Computed values

Calculations on Zn2Sn2PBiSb2 (space group C2) with DFT-r2SCAN (remark: doubtful: it includes the strain energy of another functional's geometry) yield an energy of mixing from Zn2Sn2PSb3 and Zn2Sn2PBi3 in the C2 structure of -2.611 meV/atom.